Computed values

ordered Cd0.75Hg0.25Te0.25S0.75 in Cm, monoclinic | PBEsol+D3(BJ) (remark: doubtful: it includes the strain energy of another functional's geometry) | energy of mixing from Cd3HgTe4 and Cd3HgS4 in the Cm structure: 29.31 meV/atom